We ran rev-vdW-DF2 on cyclo[CH(SiH2)CHCHCHCH] adsorbed on Si/Ti-terminated C54-TiSi2(131) (axes a < b < c) (remark: an adsorbate has partly split; some starts fell apart, so it may be short-lived) and found that its shortest bond from adsorbate Si to surface Si is 2.49 Å, its shortest bond from adsorbate Si to surface Ti is 2.70 Å, its shortest bond from adsorbate H to surface Ti is 1.90 Å, its shortest bond from adsorbate C to surface Ti is 2.31 Å, its shortest bond from adsorbate C to surface Si is 1.94 Å and its longest Si-H bond length within the adsorbate is 1.69 Å.